Crystal, System, Theory, Remark, Vibrational frequency in the harmonic approximation [1/cm]
"SiO2(101) (α-cristobalite, 4.9 single silanols/nm²)", "band of the Si-O stretch of O bonded to Hf and Si (mixed with the Hf-O stretch of O bonded to Hf and Si; one mode per cell) at the reacting site after the step O-HfCl3* + H2Se → O-HfCl2(SeH)* + HCl (earlier: HfCl4 binds at O-H and loses Cl as HCl), computational cell 1.6 nm² in area", rev-vdW-DF2, such values missed their lab check in r2SCAN+rVV10; the product may have lower forms, 994